Calculated properties

## Te2V in R3m, two-dimensional crystal, layer number N = 1
DFT (LDA) results
near-Fermi-level density of states (DOS, window half-width ≈ 0.2 eV): 0.512 states/eV per atom
spin polarization near the Fermi level: 12.66 %
largest local spin magnetic moment μ_spin: 0.883 μ_B

## Y4AlS3 in Cmmm, O substituting for S (site 2 of 2), 1 in 12
DFT-HSE06 results
near-Fermi-level density of states (DOS, window half-width ≈ 0.4 eV): 0.301 states/eV per atom